Calculations on an O atom (bonded to 1 In, 1 Ga and 2 Zn; 3.02 Å from the defect) at interstitial H (charge -1; as H on metal; nearest metals Zn at 1.8 Å, In at 1.9 Å, Zn at 2.5 Å, Ga at 2.8 Å and In at 3.1 Å) in amorphous InGaZnO4 of low density (5.53 g/cm³) with DFT (r2SCAN) (remark: such values missed their lab check; a learned potential made the glass; usually not the lowest form at this charge) yield a nuclear quadrupole coupling constant C_Q of ¹⁷O of -2.25 MHz and an electric-field-gradient (EFG) asymmetry η of 0.88.